Calculated properties

Within r2SCAN+SOC, a neutral carbon-on-nitrogen antisite (C_N) (next to 5 Hf and 1 Ti) in C2Hf3N2Ti (P4mm) (32-site supercell) is found to have a density of electronic states g(E) within roughly 0.4 eV on either side of the Fermi level of 0.223 states/eV per atom.

A neutral Cd vacancy in CdTe (P3m1) (36-atom cell, Cd-rich) was studied in PET-OMat-S (machine-learned potential), where its formation enthalpy equals 2.1 eV.

Within LDA, CoPW(0 1 0) (Pnma) (7.5 Å thick) is found to have a work function Φ of 4.9 eV.

The neutral hafnium vacancy (Vac_Hf) in C15 HfV2 (Fd-3m) (24-atom cell, V-rich growth conditions) was studied in r²SCAN, where its formation enthalpy equals 3.1 eV.

fcc Cu(1 1 0) (8.7 Å thick) was studied in GGA-PBEsol, where its density of electronic states g(E) within roughly 0.2 eV on either side of the Fermi level equals 0.280 states/eV per atom.

BaSrTe6Ti2 (P-6m2) was studied in LAK (remark: doubtful: it includes the strain energy of another functional's geometry), where its ΔHf equals -1.0 eV atom⁻¹.

Within GGA-PBEsol, Cd2HgMg2Se4Te(1 0 0) (C2) (4.8 Å thick) is found to have a γ_surf of 0.6 J/m².

The (001) surface of rutile SnO2 (P42/mnm) (8.0 Å film) was studied in HSE06@PBE, where its E_vac − E_CBM equals 5.7 eV. In experiments on SnO2 (P42/mnm), the electron affinity is 4.9 eV.